Calculated properties

compound; symmetry; case; method; remark; result; lab value
gold indium aluminum telluride (Au2InAlTe4); #82; in the Ag2InAlTe4 lattice; DFT (r2SCAN); -; "average nearest-neighbor distance 2.716 Å; average distance from the Au site to its 4 nearest neighbors 2.767 Å"; -
NaSbSe2; #166; biaxial ε∥ = -0.75%, (11-20) plane; DFT-PBEsol; -; mean atomic volume 25.1 A^3/atom; -
RbKBaSnI6; #146; -; MACE-MPA-0 (machine-learned potential); -; "elastic tensor component C44 5.51 GPa; maximum zone-centre vibrational frequency of the computational cell 97.95 cm⁻¹; Poisson's ratio (Voigt–Reuss–Hill average) 0.365; longitudinal sound speed in the polycrystalline material 2.358 km s⁻¹; vt (polycrystal) 1.087 km s⁻¹; ΘD (elastic) 97.91 K"; -
sodium calcium iridium hydride (NaCaIrH6); #216; -; DFT-PBEsol; -; low-frequency dielectric constant 8.7; -
Mg3Zn2Se2Te3; #160; biaxial ε∥ = +1%, (10-10) plane; DFT-PBEsol; without LO-TO splitting; maximum zone-center phonon frequency (no LO-TO splitting) 312 cm⁻¹; -
AgAuCdGeTe4; #82; -; DFT (r2SCAN); -; enthalpy of formation -0.18 eV per atom; -
La-Ni-Cu-Zn compound LaNiCuZn; #160; -; DFT-PBEsol; -; ΘD (elastic) 264.4 K; -
strontium lanthanum silver antimonide (SrLaAg2Sb2); #164; -; DFT (r2SCAN); -; lowest q = 0 optical phonon frequency ν_opt (minus sign if imaginary) 57.89 cm⁻¹; -
WMo3; Immm; -; DFT (r2SCAN); -; "mass density 12.47 g/cc; average nearest-neighbor distance 2.732 Å; a 3.156 Å; cell length b 4.464 Å; c-axis lattice parameter 8.919 Å; average distance from the W site to its 14 nearest neighbors 2.914 Å"; -
VGa; P21/m; -; DFT-PBEsol; -; calculated energy gap 0.00 eV; VGa (phase not stated): band gap 0 eV (a metal, no gap)
In2GaAl2Sb5; Imm2; -; PET-MAD-S 1.6+D3(BJ) (machine-learned potential); without LO-TO splitting; maximum zone-center phonon frequency (no LO-TO splitting) 324 cm⁻¹; -
La2AsO2; #139; -; hybrid DFT (HSE06); without LO-TO splitting; maximum zone-center phonon frequency (no LO-TO splitting) 466 cm⁻¹; -
C16 Zr2Ni; #140; uniaxially strained by +2.25% along [110], zero transverse strain; LAK; -; density of electronic states g(E) within roughly 0.2 eV on either side of the Fermi level 0.908 states/eV per atom; -
AlB2P2As; #119; biaxial ε∥ = +1.5%, (100) plane; r2SCAN+D4; -; mean atomic volume 15.3 A^3/atom; -
magnesium yttrium carbide (MgY3C); #221; -; MACE-MPA-0 (machine-learned potential); without LO-TO splitting; maximum zone-center phonon frequency (no LO-TO splitting) 218 cm⁻¹; -
RbKPdBrCl3; #6; -; hybrid DFT (HSE06); -; "mass density 2.975 g/cc; average nearest-neighbor distance 2.627 Å; a 7.220 Å; cell length b 4.326 Å; c-axis lattice parameter 7.465 Å; ∠(a, c) of the conventional cell 92.72 °"; -
RbPtO6I; #149; biaxial ε∥ = -0.8%, (11-20) plane; DFT (r2SCAN); -; mean atomic volume 16.4 A^3/atom; -
ordered InP0.75Sb0.25; #38; -; r2SCAN+D4; doubtful: the gap is so narrow that the bands may be crossed or inverted; calculated lowest direct bandgap 0.032 eV; -
TiSiO4; #119; -; RPA@r2SCAN; -; enthalpy of formation -2.97 eV per atom; -
ZnAlPS; R3m; -; DFT (r2SCAN); without LO-TO splitting; maximum zone-center phonon frequency (no LO-TO splitting) 456 cm⁻¹; -
scandium yttrium aluminum nitride (Sc3Y2Al2N7); #166; -; PET-OMat-S (machine-learned potential); -; mean atomic volume 11.5 A^3/atom; -
scandium gallium nitride (Sc5GaN6); #10; -; r2SCAN0; -; mean atomic volume 10.9 A^3/atom; -
Li2ZnBr4; P-42m; -; hybrid DFT (HSE06); -; calculated energy gap 5.00 eV; -
LiCaCO3F; #187; -; rSCAN; -; calculated lowest direct bandgap 4.421 eV; -